At the DFT-PBEsol level, LiYPo2 in R-3m shows a bulk modulus of 33 GPa.

At the MACE-MPA-0 (machine-learned potential) level, the Sr-Ca-Au compound Sr2CaAu2 in No. 127 shows a bulk modulus of 31 GPa.

According to PET-MAD-S 1.6 (machine-learned potential), the Hf-Au-Cu compound Hf2Au3Cu in No. 99 has a bulk modulus of 146 GPa.

According to DFT-PBEsol, the Mn-Fe-Ni compound MnFe2Ni in No. 99 (remark: doubtful) has a bulk modulus of 141 GPa.

According to DFT-r2SCAN, YPo in No. 225 has a bulk modulus of 57 GPa.

According to DFT-PBEsol, Zr5CN4 in No. 71 has a bulk modulus of 263 GPa.

At the PET-MAD-S 1.6 (machine-learned potential) level, GaAlZn4Ag2Se8 in No. 38 shows a bulk modulus of 58 GPa.

At the DFT-PBEsol level, TiCu8 in I4/mmm shows a bulk modulus of 161 GPa.

According to vdW-DF2, the La-Y-Cd compound LaYCd6 in No. 123 has a bulk modulus of 45 GPa.

According to DFT-HSE06, the Hf-Zr-Fe-Bi compound Hf3Zr3FeBi2 in No. 189 has a bulk modulus of 119 GPa.

According to DFT-PBEsol, VK2Cl3F in No. 71 (remark: not the ground state) has a bulk modulus of 33 GPa.

According to SevenNet-0+D3(BJ) (machine-learned potential), Ga3Al5P5As3 in Cm has a bulk modulus of 84 GPa.

At the PET-MAD-S 1.6 (machine-learned potential) level, diindium selenide in No. 11 shows a bulk modulus of 36 GPa.

At the PET-OMat-S+D3(BJ) (machine-learned potential) level, the lithium silver chloride LiAg2Cl3 in No. 139 shows a bulk modulus of 44 GPa.

According to DFT-r2SCAN, the Ti-Au-Zn-Ga compound TiAuZnGa in No. 2 has a bulk modulus of 132 GPa.

According to DFT-HSE06, the vanadium molybdenum carbide VMoC in No. 156 has a bulk modulus of 279 GPa.

According to PET-MAD-S 1.6 (machine-learned potential), BiSrBaAt in No. 160 has a bulk modulus of 21 GPa.

At the HISS level, ZnPbSe2 in P4/mmm shows a bulk modulus of 60 GPa.

At the MACE-MPA-0 (machine-learned potential) level, GaAlPAs in No. 119 shows a bulk modulus of 89 GPa.

At the SevenNet-0 (machine-learned potential) level, the magnesium tin oxide Mg6SnO8 in No. 225 shows a bulk modulus of 128 GPa.

According to PET-OMat-S (machine-learned potential), the zirconium titanium molybdenum germanide ZrTi3Mo4Ge4 in No. 6 has a bulk modulus of 168 GPa.

According to PET-OMat-S (machine-learned potential), SnTi4C2Se in No. 187 has a bulk modulus of 143 GPa.

According to MACE-MPA-0 (machine-learned potential), the Nb-V-Au compound Nb2VAu in No. 123 has a bulk modulus of 145 GPa.

According to DFT-PBEsol, LaScNi2Ga2 in P-3m1 has a bulk modulus of 95 GPa.